{"formula": "Si(100)-(2×1), with one OH and one H on each dimer, and every OH on the same side of the row, after 3.4 exchanges per nm² of OH for Cl", "case": "one impact of a neutral 25 eV Ar atom, incident along the normal, on a line that passes 1.39 Å from Cl 1.9 Å above the top and 1.74 Å from Si 0.1 Å below the top, slab at 0 K, depths below the host's highest atom, negative above it", "xc": "r2SCAN molecular dynamics", "remark": "one trajectory, not a mean", "increase in potential energy at t = 1.2 fs [eV]": -0.01, "increase in potential energy at t = 7.1 fs [eV]": 0.05, "increase in potential energy at t = 13 fs [eV]": 0.65, "increase in potential energy at t = 19.1 fs [eV]": 3.33, "increase in potential energy at t = 25.9 fs [eV]": 6.32, "increase in potential energy at t = 33.3 fs [eV]": 3.18}
{"formula": "Cl-substituted a-HfO2 that started with 6.7 OH per nm², with 6.7 Cl per nm² replacing OH", "case": "recoil ejection of HfCl from the surface, E_kick = 15.38 eV away from the surface along its normal, on HfCl as a whole incl. bridging ligands, single run, 3 Hf-O, 3 Hf-Cl and 1 Cl-Hf anchoring bonds, Hf 3.66 Å below the topmost atom, 1.19 nm² cell, 0 K", "xc": "r2SCAN molecular dynamics", "remark": "may be off, as the trajectory didn't conserve energy well; a learned potential made the glass", "increase in potential energy at t = 179.74 fs [eV]": 9.88, "increase in potential energy at t = 227.74 fs [eV]": 9.65, "increase in potential energy at t = 296.69 fs [eV]": 10.25, "increase in potential energy at t = 376.18 fs [eV]": 9.85, "increase in potential energy at t = 436.18 fs [eV]": 10.15, "increase in potential energy at t = 505.14 fs [eV]": 9.96}
{"formula": "α-quartz SiO2(0001) with 9.7 geminal silanols per nm²", "case": "one impact of a neutral 50 eV Ar atom, incident along the normal, aimed at a point 0.1 Å from the highest Si atom, on a line that passes 1.36 Å from O at the top and 1.42 Å from O 0.2 Å below the top, slab at 0 K, depths below the host's highest atom, negative above it", "xc": "r2SCAN molecular dynamics", "remark": "the total energy wasn't well conserved; one trajectory, not a mean", "increase in potential energy at t = 190.4 fs [eV]": 22.64, "increase in potential energy at t = 392.1 fs [eV]": 16.52}
{"formula": "initially bare Mo(100), then modified (added S: 5.1 per nm²)", "case": "recoil ejection of Mo from the surface, kick along the outward normal to the Mo atom, which has 9 Mo-Mo and 2 Mo-S bonds to the surface and lies 1.06 Å below the highest atom, 0.79 nm² cell at 0 K, one trajectory after a recoil of 7.681 eV", "xc": "r2SCAN molecular dynamics", "increase in potential energy at t = 149.39 fs [eV]": 6.43, "increase in potential energy at t = 196.1 fs [eV]": 6.40, "increase in potential energy at t = 251.31 fs [eV]": 6.57}
{"formula": "initially bare W(110), after adding 7.1 Cl per nm²", "case": "one impact of a neutral 25 eV Ar atom, incident along the normal, on a line that passes 1.48 Å from Cl 1.9 Å above the top and 0.57 Å from W at the top, slab at 0 K, depths below the host's highest atom, negative above it", "xc": "r2SCAN molecular dynamics", "remark": "one trajectory, not a mean", "increase in potential energy at t = 44 fs [eV]": 12.19, "increase in potential energy at t = 70.7 fs [eV]": 7.62, "increase in potential energy at t = 95.7 fs [eV]": 9.16, "increase in potential energy at t = 119.5 fs [eV]": 10.49, "increase in potential energy at t = 143.2 fs [eV]": 11.85, "increase in potential energy at t = 186 fs [eV]": 9.66}